First-principles data

Within r²SCAN on r²SCAN+rVV10 geometries, a vacuum-separated HfO<sub>2</sub> (001) slab containing 6 cation planes and constructed from the non-centrosymmetric orthorhombic structure (space group Pca2_1) (P ∥ c, 1×2 lateral cell, 2 OH⁻ on the positive end and 2 H⁺ on the negative end, 1 Hf replaced by Nb and 1 O replaced by N per 52 Å² cell, dopants in cation layer 1 counted from the negative face) (remark: not checked against measurements) is found to have a Nb incorporation energy from monoclinic NbON with monoclinic HfO<sub>2</sub> formed of -0.846 eV per Nb.